DFT results

Calculations on ε-titanium monoxide (NM calculation) with r2SCAN+U yield a density of 5.12 g/cm³ and a states at Fermi level of 0.091 per eV per atom. Experiment gives TiO (cubic, Fm-3m) a density of 4.95 g/cm³ (298 K). Calculations on Ta3N4 in I4/mmm with r2SCAN meta-GGA yield a density of 12.74 g/cm³, an energy above competing phases of 83 meV/atom, a cohesive energy of 7.37 eV/atom and a states at Fermi level of 0.20 per eV per atom. Calculations on Nb2SiO5 in No. 15 with r2SCAN meta-GGA yield a formation energy of -2.69 eV per atom. With DFT (PBEsol), we obtain for B2 TiZn a net magnetic moment of 0.00 μB per atom. Calculations on CuFeO2 in Pmc21 with HSE06 hybrid DFT yield a formation energy of -1.18 eV per atom. Experimentally, CuFeO2 (R-3m) has a formation enthalpy of -512.9 kJ/mol (298 K). With r2SCAN+rVV10, we obtain for BiCuP2Se6 in No. 148 a formation energy of -0.22 eV per atom. With r2SCAN meta-GGA, we obtain for CdTh5S4 in No. 166 a shear modulus of 34 GPa and a Young's modulus of 91 GPa. Calculations on manganese disulfide in No. 205 (double counting: fixed, bands: r2scan, kelvin: 600) with r2SCAN+DMFT at 600 K with a fixed double counting, paramagnetic yield a paramagnet's gap by DMFT of 0.0 eV, a paramagnet's largest lasting local moment along one axis by DMFT of 1.10 μB and a largest instantaneous local moment along one axis by DMFT of 1.79 μB. With HSE06 hybrid DFT, we obtain for Ag2BeSiO4 in No. 82 a calculated least direct gap of 3.08 eV and a calculated band gap with spin-orbit coupling of 2.61 eV. Calculations on MnFe in No. 62 with DFT (PBEsol) yield a shear modulus of 188 GPa and a Young's modulus of 471 GPa. Calculations on the (110) surface of Ca2PbSnPo3Te in Pmmm with r2SCAN+rVV10 yield a surface energy of 0.50 J/m². With r2SCAN meta-GGA, we obtain for Ba2CuZrN3 in No. 123 (remark: the magnetic order is undecided) a largest atomic moment of 0.17 μB, a magnetisation of 0.01 T, a size of the spin polarisation at Fermi level of 55 % and a lead of parallel spins over the best other order of 0.0 meV per magnetic atom. Calculations on Ti5Si in R32 with r2SCAN meta-GGA yield a bulk modulus of 129 GPa. Calculations on the (20-21) surface plane of MnFe5 in No. 186 with r2SCAN meta-GGA yield a surface energy of 2.04 J/m². Calculations on Zr6Ta2NbC2N7 in No. 166 with r2SCAN meta-GGA yield a formation energy of -1.56 eV per atom. With r2SCAN meta-GGA, we obtain for ZrMo2O5 in No. 1 (remark: the magnetic order is undecided) a largest atomic moment of 0.97 μB, a magnetisation of 0.03 T, a size of the spin polarisation at Fermi level of 21 % and a lead of parallel spins over the best other order of 0.0 meV per magnetic atom. With r2SCAN+U, we obtain for NiFe2SiO6 in No. 2 a formation energy of -2.00 eV per atom. With r2SCAN meta-GGA, we obtain for La2PdSiO6 in No. 19 a formation energy of -2.88 eV per atom. Calculations on MoNi2Si2 in No. 61 with r2SCAN meta-GGA yield a density of 7.53 g/cm³, an energy above competing phases of 36 meV/atom, a cohesive energy of 5.33 eV/atom and a states at Fermi level of 0.33 per eV per atom. With r2SCAN+U, we obtain for Ba3Fe4O9 in No. 204 a gain of a non-collinear order over the lowest collinear one of 7.7 meV per magnetic atom, a gain of a non-collinear order with the crystal held of 8.1 meV per magnetic atom, a gain of a non-coplanar order over the lowest flat or collinear one of 2.7 meV per magnetic atom, a gain of the lowest order found, collinear or not, over the try's own of 7.7 meV per magnetic atom, an angle between the nearest spins that lie on no one line of 125 ° and a net moment per magnetic atom with spins free to turn of 0.00 μB. With r2SCAN+U, we obtain for NiAl2O5 in P21/m a formation energy of -2.35 eV per atom. Calculations on inverse Heusler Mn2NiSn (double counting: fixed, kelvin: 600) with r2SCAN+DMFT at 600 K with a fixed double counting yield a magnetic ions' share of the states at the poorer edge of the gap by DMFT, taken as 0 if there is no gap or a wide band sets it of 0.00 %. With r2SCAN meta-GGA, we obtain for Ni2Pd9CdTe2 in P4/mmm (remark: the magnetic order is undecided) a largest atomic moment of 1.31 μB, a magnetisation of 0.11 T and a size of the spin polarisation at Fermi level of 3 %. Calculations on Ni3GaAl3 in No. 230 with r2SCAN meta-GGA yield a calculated band gap of 0.00 eV. With r2SCAN meta-GGA, we obtain for Sm2MnCo3Si4 in No. 115 a volume of 15.4 Å³ per atom. With r2SCAN meta-GGA, we obtain for Ba2La2NiAs4 in No. 72 a largest atomic moment of 0.47 μB, a magnetisation of 0.00 T, a size of the spin polarisation at Fermi level of 0.00 % and a lead of parallel spins over the best other order of -10 meV per magnetic atom. Calculations on Sr3Ni2O6 in R-3c with r2SCAN+U (remark: the magnetic order is undecided) yield a net magnetic moment of 0.18 μB per atom. Calculations on the (01-12) surface plane of 1T-molybdenum disulfide in No. 164 with r2SCAN+rVV10 (remark: perhaps lowered by a distortion) yield a surface energy of 0.27 J/m². With r2SCAN meta-GGA, we obtain for MnFe2B2 in Cmmm a formation energy of -0.26 eV per atom. Calculations on Sr3LaMo3O12 in P-1 with HSE06 hybrid DFT yield a largest atomic moment of 1.42 μB, a magnetisation of 0.00 T and a lead of parallel spins over the best other order of -52 meV per magnetic atom. Calculations on MgCu2As2 in No. 164 with r2SCAN+rVV10 (remark: the crystal is unstable) yield an energy given off on taking up O2 of 11.24 eV per molecule. With r2SCAN+rVV10, we obtain for Sc4Se5 in No. 14 a volume of 21.9 Å³ per atom.